{"compound": "BF₃ adsorbed on hydroxylated α-cristobalite SiO₂(101) with 4.9 single Si–OH groups per nm²", "system": "associative (non-dissociative) adsorption at 0.61 nm⁻²", "method": "rev-vdW-DF2//r²SCAN+rVV10", "remark": "the same calculation in r2SCAN+rVV10 missed its lab check", "adsorbate binding energy Eb (more negative = stronger binding) [eV]": -0.56}